{"compound": "ordered Si0.5Ge0.5", "space_group": "P1", "system": "Mg incorporated on the Si sublattice (site 3 of 6), sublattice concentration 1/12", "method": "GGA-PBE", "energy of substitution [eV]": 1.60}